Computed values

At the r2SCAN with semicore states level, an O atom (bonded to 1 Ga and 3 Zn at 1.90 to 2.08 Å) in amorphous InGaZnO4 (quenched structure 3, no defects) (remark: such values missed their lab check; a learned potential made the glass) shows a quadrupole coupling C_Q of ¹⁷O of -3.33 MHz.
According to r2SCAN meta-GGA, a Zn atom (bonded to 5 O; 3.42 Å from the defect) at an O vacancy holding two H (charge 0; as two H on metals; the missing O was bonded to 1 In and 3 Zn; nearest metals Zn at 1.9 Å, Zn at 2.1 Å, Zn at 2.2 Å, In at 2.3 Å and Zn at 3.0 Å) in amorphous indium-zinc oxide (1:3 In:Zn) (remark: not checked against measurements; a learned potential made the glass; with the core hole its sign may differ) has an initial-state Zn 1s binding-energy shift (relative to its element's mean in the defect-free film) of -0.28 eV and an initial-state Zn 1s binding-energy shift (relative to the same atom without the defect) of 0.02 eV.
According to HSE06 hybrid DFT, a Si atom (bonded to 2 O at 1.62 to 1.65 Å and 2 Ge at 2.32 to 2.37 Å; 0.9 Å into the Si0.25Ge0.75 from the interface) in a stack of SiO2/Si0.25Ge0.75(001) with the substrate at its relaxed lattice constant (remark: one small model of the interface; the alloy is an ordered stand-in) has an intrinsic-atomic-orbital (IAO) charge of Si (ground state) of 1.08 e.
According to HSE06 hybrid DFT, Ti on Zr's site in monoclinic ZrO2 in P21/c (charge +1, spin 1/2, about C1 symmetry, nucleus: Zr with 7 O at 2.04 to 2.26 Å, 2.26 Å from the atom with the most spin) (remark: hardly checked against measurements for such a metal; a lower, rearranged state exists; the isotropic part is numerically unsure by about 3 MHz; the isotropic part lacks core polarization) has an isotropic ⁹¹Zr hyperfine coupling a of 8.30 MHz.
At the GGA-PBEsol level, a single Cu adatom on Cu(100) with a 3:1 Cu:W mixed surface layer (remark: not checked against measurements; the added element's arrangement is assumed) shows a hopping diffusion barrier in the easiest direction of 0.528 eV.
At the r2SCAN+rVV10 level, the reaction Al (adatom) + In (top layer) → Al (top layer) + In (adatom) (incorporation of an adatom) on clean InP(110) surface (lateral cell size 1.47 nm²) (remark: its k-points omit Γ, so the gap may be too wide) shows a calculated gap of the thin slab with its surface states (with Al as an adatom) of 0.74 eV and a calculated gap of the thin slab with its surface states (with Al in the top layer, and the In atom that it displaced as an adatom nearby) of 0.71 eV.
At the DD-r2SCAN + one-dimensional multiphonon theory with HSE06 coupling level, C on O's site in beta-Ga2O3 in C2/m (on the O site with 3 Ga neighbours at a mean 1.87 Å, net spin 1 μB at charge +1 and 0 μB at charge 0) (remark: one charge is never the lowest (negative U); the host also self-traps holes; from an extrapolated curve; depends on where the coupling is taken; such values missed their lab check badly, and real capture can be far faster) shows a direct multiphonon capture cross-section at 300 K (hole capture at charge 0) of 3e-19 cm².
At the DFT-LDA level, P-doped wurtzite Al0.75Sc0.25N (2.08% anion substitution) (no applied stress, one SQS realization with cell contents Al36Sc12PN47, uniformly poled (one domain)) (remark: not checked against measurements) shows a piezoelectric constant e33 of 2.44 C/m², a piezoelectric constant e31 of -0.75 C/m², a piezoelectric constant e15 of -0.28 C/m² and a piezoelectric constant e31,f of a clamped film of -2.13 C/m².
At the RPBE//rev-vdW-DF2 level, the elementary step IrCl* → Ir* + Cl* on the (110) surface of IrAl with mixed Al/Ir termination (remark: this method puts whole depositions too far uphill) shows a reaction energy (each species adsorbed separately) of 0.74 eV.
According to rev-vdW-DF2, vacant S site in freestanding monolayer GaS (remark: such values missed their lab check) has a transition level above valence band (+2/+1) of -0.54 eV, a transition level below conduction band (+2/+1) of 2.97 eV, a transition level relative to the vacuum level (+2/+1) of -6.99 eV, a transition level above valence band (+1/0) of 0.03 eV, a transition level below conduction band (+1/0) of 2.40 eV and a transition level relative to the vacuum level (+1/0) of -6.42 eV.
At the ωB97M-V/SMD//B3LYP-D4 level, the first saddle point on the reaction path for Si–O bond rupture by H3PO4 in water-solvated Si(OSiH3)F2-OSiH3 (cluster model for SiO2) (3 further explicit waters, etchant at 1 mol/L, associative path; at this point: Si-O forms) shows a Si-O Wiberg bond order (bond to the leaving group) of 0.75, an intrinsic atomic orbital charge on the central Si of 2.00 e, an intrinsic atomic orbital charge on the leaving O of -1.01 e and a Si-O Wiberg bond order (forming bond) of 0.21.
At the rev-vdW-DF2//r2SCAN+rVV10 level, the etch step (*O)3SiH + HCl(g) → (*O)2SiHCl + *OH (HCl breaking the Si-O back bond) on α-cristobalite SiO2(101) with 4.9 Si-H per nm² (1.63 nm² slab model) (remark: not checked against measurements) shows an adsorption energy before reaction (negative if bound) of -0.25 eV, a reaction energy (from the separated reactants to the product) of 0.72 eV and a reaction energy (from the separated reactants to the product, at the best site found) of 0.13 eV.